Calculated properties

Task: estimate the PBE result for the (100) surface of tetragonal LaVO4 in I41/amd (11.3 Å film).
Answer: ionization potential 6.96 eV